Simulation summary

formula & space group & case & functional & remark & result \\
\hline
paraelectric SbSI & - & positive charge carriers (holes) & HSE06 + SOC & - & Seebeck coefficient at 300 K (doping 1e+18 per cm³) 607 μV/K; Seebeck coefficient at 300 K (doping 1e+19 per cm³) 410 μV/K; Seebeck coefficient at 300 K (doping 1e+20 per cm³) 217 μV/K; Seebeck coefficient at 300 K (doping 1e+21 per cm³) 81 μV/K \\
Na6WP4 & P63mc & electrons & HSE06 + SOC & - & Seebeck coefficient at 300 K (doping 1e+18 per cm³) -639 μV/K; Seebeck coefficient at 300 K (doping 1e+19 per cm³) -442 μV/K; Seebeck coefficient at 300 K (doping 1e+20 per cm³) -248 μV/K; Seebeck coefficient at 300 K (doping 1e+21 per cm³) -84 μV/K \\
monoclinic SrGaF$_5$ & C2/c & positive charge carriers (holes) & r2SCAN + SOC & The holes are so heavy that they may hop rather than move in bands, which the calculation assumes & Seebeck coefficient at 300 K (doping 1e+18 per cm³) 819 μV/K; Seebeck coefficient at 300 K (doping 1e+19 per cm³) 621 μV/K; Seebeck coefficient at 300 K (doping 1e+20 per cm³) 423 μV/K; Seebeck coefficient at 300 K (doping 1e+21 per cm³) 228 μV/K \\
rhombohedral La$_3$YO$_6$ & R$\bar{3}$ & positive charge carriers (holes) & HSE06 + SOC & The holes are so heavy that they may hop rather than move in bands, which the calculation assumes & Seebeck coefficient at 300 K (doping 1e+18 per cm³) 793 μV/K; Seebeck coefficient at 300 K (doping 1e+19 per cm³) 594 μV/K; Seebeck coefficient at 300 K (doping 1e+20 per cm³) 396 μV/K; Seebeck coefficient at 300 K (doping 1e+21 per cm³) 195 μV/K \\
YGaO3 & C2/c & electrons & r2SCAN + SOC & - & Seebeck coefficient at 300 K (doping 1e+18 per cm³) -384 μV/K; Seebeck coefficient at 300 K (doping 1e+19 per cm³) -195 μV/K; Seebeck coefficient at 300 K (doping 1e+20 per cm³) -60 μV/K \\
AgCuIn2S4 & I-4 & electrons & r2SCAN + SOC & The undoped crystal's own electrons and holes change the coefficient by 10 μV/K or more up to 10¹⁸ per cm³ at 600 K and up to 10¹⁹ at 900 K, and the second set's often at heavier doping and lower temperature too. Those values hang on the gap, and on giving electrons and holes the same relaxation time. r2SCAN usually makes a gap too narrow. HSE06 gives these bands a gap of 1.26 eV & Seebeck coefficient at 300 K (doping 1e+18 per cm³) -208 μV/K; Seebeck coefficient at 300 K (doping 1e+19 per cm³) -73 μV/K; Seebeck coefficient at 300 K (doping 1e+20 per cm³) -25 μV/K \\
monoclinic Ag$_2$PO$_3$F & C2/c & positive charge carriers (holes) & r2SCAN + SOC & The undoped crystal's own electrons and holes change the coefficient by 10 μV/K or more up to 10¹⁸ per cm³ at 900 K, and the second set's often at heavier doping and lower temperature too. Those values hang on the gap, and on giving electrons and holes the same relaxation time. r2SCAN usually makes a gap too narrow. HSE06 gives these bands a gap of 2.65 eV; The holes are so heavy that they may hop rather than move in bands, which the calculation assumes & Seebeck coefficient at 300 K (doping 1e+18 per cm³) 768 μV/K; Seebeck coefficient at 300 K (doping 1e+19 per cm³) 569 μV/K; Seebeck coefficient at 300 K (doping 1e+20 per cm³) 370 μV/K; Seebeck coefficient at 300 K (doping 1e+21 per cm³) 167 μV/K \\
cubic Ba$_2$DyBiO$_6$ & Fm$\bar{3}$m & CB electrons & r2SCAN + SOC & - & Seebeck coefficient at 300 K (doping 1e+18 per cm³) -498 μV/K; Seebeck coefficient at 300 K (doping 1e+19 per cm³) -304 μV/K; Seebeck coefficient at 300 K (doping 1e+20 per cm³) -133 μV/K; Seebeck coefficient at 300 K (doping 1e+21 per cm³) -35 μV/K \\
tetragonal Ag$_2$CuPS$_4$ & I$\bar{4}$ & CB electrons & r2SCAN + SOC & - & Seebeck coefficient at 300 K (doping 1e+18 per cm³) -308 μV/K; Seebeck coefficient at 300 K (doping 1e+19 per cm³) -133 μV/K; Seebeck coefficient at 300 K (doping 1e+20 per cm³) -37 μV/K \\
monoclinic CaMgGe$_2$O$_6$ & C2/c & positive charge carriers (holes) & r2SCAN + SOC & - & Seebeck coefficient at 300 K (doping 1e+18 per cm³) 664 μV/K; Seebeck coefficient at 300 K (doping 1e+19 per cm³) 466 μV/K; Seebeck coefficient at 300 K (doping 1e+20 per cm³) 273 μV/K; Seebeck coefficient at 300 K (doping 1e+21 per cm³) 115 μV/K \\
Ag2CuPTe4 & #82 & holes & HSE06 + SOC & - & Seebeck coefficient at 300 K (doping 1e+18 per cm³) 321 μV/K; Seebeck coefficient at 300 K (doping 1e+19 per cm³) 159 μV/K; Seebeck coefficient at 300 K (doping 1e+20 per cm³) 79 μV/K; Seebeck coefficient at 300 K (doping 1e+21 per cm³) 35 μV/K \\
pseudowollastonite-type BaGeO$_3$ & - & CB electrons & HSE06 + SOC & - & Seebeck coefficient at 300 K (doping 1e+18 per cm³) -391 μV/K; Seebeck coefficient at 300 K (doping 1e+19 per cm³) -201 μV/K; Seebeck coefficient at 300 K (doping 1e+20 per cm³) -63 μV/K \\